RPBE on r²SCAN geometries gives a recoiling N atom in BN (hexagonal BN structure, bonded to 3 B, 192-atom cell at 0 K, at r2SCAN+rVV10's lattice, kicked about 3° off [0001], 88° from pointing at a bonded neighbour, on a line that passes 0.2 Å from the B atom 3.2 Å ahead, one trajectory after a recoil of 32.6 eV) (remark: not checked against measurements) a stored defect energy after relaxation of 9.55 eV.
DFT (r2SCAN) gives a recoiling Mo atom in MoS2 (2H polytype, bonded to 6 S, 150-atom cell at 0 K, at r2SCAN+rVV10's lattice, kicked about 3° off [0001], 48° from pointing at a bonded neighbour, on a line that passes 0.2 Å from the S atom 4.7 Å ahead, one trajectory after a recoil of 15.7 eV) (remark: not checked against measurements; run without spin, though a magnetic state lies lower) a stored defect energy after relaxation of 7.30 eV.
RPBE on r²SCAN geometries gives the nitrogen recoil atom in GaN (gallium nitride) in #186 (wurtzite structure, bonded to 4 Ga, 192-atom cell at 0 K, kicked about 3° off [10-10], 59° from pointing at a bonded neighbour, on a line that passes 0.5 Å from the Ga atom 3.7 Å ahead, one trajectory after a recoil of 20.6 eV) (remark: not checked against measurements) a stored defect energy after relaxation of 7.73 eV.
PBEsol on r²SCAN geometries gives the nitrogen recoil atom in Si₂N₂O (disilicon dinitride oxide) (sinoite structure, axes c < b < a, bonded to 3 Si, 200-atom cell at 0 K, kicked along [-0.82 0.89 1], 38° from pointing at a bonded neighbour, on a line that passes 1.0 Å from the O atom 2.5 Å ahead, one trajectory after a recoil of 20.6 eV) (remark: not checked against measurements) a stored defect energy after relaxation of 9.67 eV.
PBEsol on r²SCAN geometries predicts that the tellurium recoil atom in Sb₂Te₃ (antimony(III) telluride) (tetradymite structure, bonded to 3 Sb, 140-atom cell at 0 K, at r2SCAN+rVV10's lattice, kicked along [-0.48 1 -0.52 -0.01], 46° from pointing at a bonded neighbour, on a line that passes 0.2 Å from the Te atom 4.3 Å ahead, one trajectory after a recoil of 14.3 eV) (remark: not checked against measurements) has a stored defect energy after relaxation of 2.88 eV.
RPBE on r²SCAN geometries gives the selenium recoil atom in WSe₂ (tungsten diselenide) (2H polytype, bonded to 3 W, 150-atom cell at 0 K, at r2SCAN+rVV10's lattice, kicked along [-0.11 -0.89 1 -0.55], 104° from pointing at a bonded neighbour, on a line that passes 1.2 Å from the Se atom 4.9 Å ahead, one trajectory after a recoil of 11.9 eV) (remark: not checked against measurements) a stored defect energy after relaxation of 6.65 eV.